Simulation summary

VReS4, nanosheet, +4.5% uniaxial strain along the shortest lattice vector, other dimensions fixed; DFT (r2SCAN); electron affinity: 4.99 eV
WSTe, nanosheet, -0.5% equibiaxial in-plane strain; PBE0@PBE (remark: doubtful); electron affinity: 2.48 eV
Si3C5, nanosheet, -1.6% equibiaxial in-plane strain; DFT (PBEsol) (remark: doubtful); electron affinity: 4.42 eV
MnBi2Se4, nanosheet; RPBE; electron affinity: 4.63 eV
GeSe, nanosheet; DFT-LDA; electron affinity: 3.53 eV
SnS2, nanosheet; hybrid DFT (HSE06); electron affinity: 5.05 eV
CdPbO2, nanosheet; DFT-LDA (remark: doubtful); electron affinity: 2.82 eV
Sb2SeTe2, nanosheet, +1.6% equibiaxial in-plane strain; DFT (r2SCAN) (remark: doubtful); electron affinity: 4.26 eV
BSb, nanosheet; HSE06@PBE; electron affinity: 4.04 eV
GeSSe, nanosheet; DFT (PBE) (remark: doubtful); electron affinity: 5.87 eV
PbTiBr6, nanosheet, +3.2% uniaxial strain along the shortest lattice vector, other dimensions fixed; DFT (PBE); electron affinity: 5.11 eV
HfPt3Se8, nanosheet, +1.6% equibiaxial in-plane strain; optB86b-vdW; electron affinity: 4.81 eV